rhombohedral rubidium iodate (RbIO3) (R3m) by G0W0 from r2SCAN, before the exciton => calculated band gap by G0W0, before the exciton 5.11 eV
monoclinic LiPb2Br5 (lithium lead bromide) (C2/c) by G0W0 from r2SCAN, before the exciton => calculated band gap by G0W0, before the exciton 4.53 eV
rhombohedral CdZrB2O6 (R-3) by G0W0 from r2SCAN, before the exciton => calculated band gap by G0W0, before the exciton 6.44 eV
orthorhombic KB5C (Pnma) by G0W0 from r2SCAN, before the exciton => calculated band gap by G0W0, before the exciton 2.32 eV
rhombohedral Tl2TeCl6 (R-3) by G0W0 from r2SCAN, before the exciton => calculated band gap by G0W0, before the exciton 4.07 eV